mBJ run on monoclinic Sc₉Al₆C₂N₁₃ (space group Cm), long dopant–dopant distance finished: total spin moment ms of the cell = 2 Bohr magnetons, largest local magnetic moment (spin contribution) = 0.391 Bohr magnetons
PBE run on cubic LaFe₄Sb₁₂ (space group Im-3), V_Fe⁰ defect, 34-atom supercell (remark: doubtful) finished: total spin moment ms of the cell = 0.000 Bohr magnetons, largest local magnetic moment (spin contribution) = 0.000 Bohr magnetons
PBE+D3 run on orthorhombic GeSi₃O₈ (space group Immm), Bi_Si defect (site 1 of 2), 1 out of 9 (remark: doubtful) finished: total spin moment ms of the cell = 0.332 Bohr magnetons, largest local magnetic moment (spin contribution) = 0.080 Bohr magnetons
r2SCAN run on orthorhombic Mg₂Ga₃AlO₈ (space group Imm2), V_Ga⁰ defect (6-fold site), 28-atom supercell finished: total spin moment ms of the cell = 3 Bohr magnetons, largest local magnetic moment (spin contribution) = 0.341 Bohr magnetons
PBE+D3(BJ) run on rock salt RbI (space group Fm-3m), V_Rb⁰ defect, 32-atom supercell finished: total spin moment ms of the cell = 0.966 Bohr magnetons, largest local magnetic moment (spin contribution) = 0.122 Bohr magnetons
LDA run on calcite-type InBO₃, N_O defect, 4.17% N substitution finished: total spin moment ms of the cell = 1 Bohr magnetons, largest local magnetic moment (spin contribution) = 0.689 Bohr magnetons
PBE run on trigonal MgZn₂O₃ (space group P3m1), V_Zn⁰ defect (site 4 of 4), 36-atom supercell (remark: doubtful: the moment doesn't fit the electron count, so bands are partly filled on this k-mesh) finished: total spin moment ms of the cell = 1.751 Bohr magnetons, largest local magnetic moment (spin contribution) = 0.299 Bohr magnetons
LDA run on rhombohedral GaAl₃O₆ (space group R3), Sn_Al defect (site 2 of 3), 16.7% Sn substitution (remark: doubtful) finished: total spin moment ms of the cell = 0.417 Bohr magnetons, largest local magnetic moment (spin contribution) = 0.117 Bohr magnetons
PBE run on monoclinic Sr₂MgB₂S₆ (space group C2/m), P_S defect (3-fold site), 1 out of 18 finished: total spin moment ms of the cell = 1 Bohr magnetons, largest local magnetic moment (spin contribution) = 0.763 Bohr magnetons
revPBE+D3(BJ) run on wurtzite SiC, N_C defect, 1 out of 24 (remark: doubtful) finished: total spin moment ms of the cell = 0.406 Bohr magnetons, largest local magnetic moment (spin contribution) = 0.003 Bohr magnetons
HSE06 run on In2GaN3 (space group P3m1), neutral Ga vacancy (site 1 of 2), 36-atom cell finished: total spin moment ms of the cell = 2.994 Bohr magnetons, largest local magnetic moment (spin contribution) = 0.530 Bohr magnetons
RPBE run on monoclinic NaV₃O₈ (space group P2₁/m), Vac_O⁰ defect (site 1 of 8), 48-atom supercell finished: total spin moment ms of the cell = 2 Bohr magnetons, largest local magnetic moment (spin contribution) = 0.482 Bohr magnetons
PBE run on BNbO4 (space group I41/amd), W substituting for Nb, 1 in 6 finished: total spin moment ms of the cell = 1 Bohr magnetons, largest local magnetic moment (spin contribution) = 0.373 Bohr magnetons
HSEsol run on rhombohedral GeSi₉ (space group R3m), Al_Si defect (site 4 of 9), 1 out of 36 (remark: doubtful) finished: total spin moment ms of the cell = 0.000 Bohr magnetons, largest local magnetic moment (spin contribution) = 0.000 Bohr magnetons
LDA run on monoclinic Mg₂CdHgTe₄ (space group Pm), V_Mg⁰ defect (site 1 of 2), 32-atom supercell (remark: doubtful) finished: total spin moment ms of the cell = 0.001 Bohr magnetons
r2SCAN run on cubic BaZrO3 (space group Pm-3m), neutral Ba vacancy, 40-atom cell (remark: doubtful: the moment doesn't fit the electron count, so bands are partly filled on this k-mesh) finished: total spin moment ms of the cell = 0.666 Bohr magnetons, largest local magnetic moment (spin contribution) = 0.033 Bohr magnetons